Computed values

W2TaSi6 in I4/mmm, (102) face
functional: r2SCAN meta-GGA
E_surf: 2.45 J/m^2

nickelous oxide in Fm-3m, temperature: 300
functional: Boltzmann equation in r2SCAN+U
average phonon linewidth-to-frequency ratio at room temperature from the Boltzmann transport equation with r2SCAN+U: 1.30 %
off-diagonal share of the phonon thermal conductivity at room temperature in an r2SCAN+U BTE calculation: 0.00 %

NiO2 in Pnnm
functional: r2SCAN+U+rVV10
formation enthalpy: -0.59 eV per atom

HfYBaN3 in C2/c
functional: HSEsol
net magnetic moment μ: 0.00 μB per atom